We ran DFT (LDA) on the (100) facet of tetragonal NiRhMg4 (I422) (12.4 Å thin film) (remark: doubtful: it includes the strain energy of another functional's geometry) and found that its surface energy is 1.55 J/m2.

When the (001) facet of tetragonal Co4LaB4 (P42/n) (3.8 Å thin film) is calculated with r²SCAN+rVV10, the work function is 4.35 eV.

We ran hybrid DFT (HSE06) on the (010) facet of orthorhombic HPbOI (Pnma) (4.2 Å thin film) and found that its calculated smallest direct gap is 3.401 eV.

When a neutral vacant Pt site (Va_Pt) (site 2 of 3) in tetragonal AlPt4La2Ge3 (P-4m2) (30-atom simulation cell) is calculated with r²SCAN+SOC (remark: doubtful: the cell may not be fully relaxed), the density of states within about 0.4 eV of the Fermi level is 0.516 states/eV per atom.

We ran hybrid DFT (HSE06) on Al replacing Si (Al_Si) (site 4 of 4) in trigonal HfSi2C3 (P3m1) (doped with 6.25% aluminum) and found that its calculated gap between filled and empty levels is 0.000 eV.

We ran DFT-PBEsol on GeTe2 (C2/c) and found that its density of states within about 0.2 eV of the Fermi level is 0.216 states/eV per atom.

We ran PET-OMat-S (machine-learned potential) on the (100) facet of monoclinic Ga2In2Mg7 (C2/m) (3.4 Å thin film) and found that its surface energy is 0.67 J/m2.

When the (110) facet of cubic AgYMg2 (F-43m) (12.4 Å thin film) is calculated with DFT (r2SCAN), the density of states within about 0.2 eV of the Fermi level is 0.712 states/eV per atom.

We ran DFT (r2SCAN) on a neutral vacant Cl site (Va_Cl) (site 2 of 3) in monoclinic Hg2AsCl2 (C2/m) (40-atom simulation cell) and found that its calculated gap between filled and empty levels is 0.000 eV.

We ran r²SCAN+rVV10 on Ca2SiO4 (C2/c) and found that its calculated band gap is 5.07 eV.

We ran hybrid DFT (HSE06) on a thin (010)-oriented layer of iron(II) pyrophosphate (Fe2P2O7) (with a thickness of about 12 Å) and found that its calculated band gap is 3.18 eV.

When a neutral vacant Zr site (Va_Zr) (6-fold site) in hexagonal Zr3C2Sn (P63/mmc) (supercell size: 36 atoms, reference: pure elements) is calculated with PET-MAD-S 1.6 (machine-learned potential), the defect formation energy is 6.93 eV.

When the (001) surface of CrBr2 (P42/mnm) (5.6 Å film) is calculated with hybrid DFT (HSE06), the electron affinity is 5.37 eV.

We ran r²SCAN+SOC on In2Al3GaP4As2 (C2) (remark: doubtful) and found that its mean electron mass is 0.32 m_e.

We ran DFT (r2SCAN) on the (110) surface of Zr4NbPd3 (P4/mmm) (7.2 Å film) and found that its density of states within about 0.2 eV of the Fermi level is 1.304 states/eV per atom.

We ran hybrid DFT (HSE06) on tetragonal Pd4SrSi4 (I4/m) (remark: doubtful: it includes the strain energy of another functional's geometry) and found that its energy of formation is -0.78 eV/atom.